potassium thallium copper chloride K2TlCu2Cl6 (P-1, triclinic)
functional: r²SCAN+rVV10
magnetic moment: 0.1 Bohr magnetons per atom

chromium titanium chloride CrTiCl6 (C2/c, monoclinic)
functional: DFT-HSE06
max abs(m) in Cr atomic spheres: 2.77 μ_B
max abs(m) in Ti atomic spheres: 0.82 μ_B

La-Ru-Rh-Pd compound La8RuRh2Pd (P2/m, monoclinic)
functional: DFT-r2SCAN
ρλ along the worst axis: 28.2 ×10⁻¹⁶ Ω m²

Sc4CuAu3 (R-3m)
functional: DFT-r2SCAN
number of electrons in occupied 3d states per Sc atom: 1.9
barycentre of the filled part of the Sc 3d band referenced to the Fermi energy: -2.31 eV
number of electrons in occupied 3d states per Cu atom: 9.7
barycentre of the filled part of the Cu 3d band referenced to the Fermi energy: -3.07 eV
number of electrons in occupied 5d states per Au atom: 9.6
barycentre of the filled part of the Au 5d band referenced to the Fermi energy: -5.32 eV